Computed values

amorphous Ga-Zn oxide (Ga:Zn = 1:1), O atom (bonded to 2 Ga and 1 Zn; 3.30 Å from the defect) at interstitial H (charge +1; as a hydroxyl; nearest metals Zn at 2.3 Å, Ga at 2.3 Å, Zn at 2.4 Å, Ga at 2.6 Å and Ga at 2.6 Å) by LAK on r2SCAN geometries (remark: such values missed their lab check; a learned potential made the glass) => nuclear quadrupole coupling constant C_Q of ¹⁷O 3.58 MHz
solid Zr(C15H39N4Si3)(Me) (C15H39N4Si3 has SMILES C[Si](C)(C)[N-]CCN(CC[N-][Si](C)(C)C)CC[N-][Si](C)(C)C), molecular solid, Pbca (No. 61), 8 formula units per unit cell by r2SCAN+rVV10//rev-vdW-DF2 (remark: the same calculation in rev-vdW-DF2 missed its lab check on differences between like compounds) => electronic sublimation energy (no vibrational corrections) 122.9 kJ/mol, heat of sublimation at 298 K (approximated as static energy − 2RT) 118.0 kJ/mol